Within r2SCAN+U, LiCaMnV2(PO4)3 in #9 is found to have a shear modulus μ of 47 GPa and an E-modulus of 124 GPa.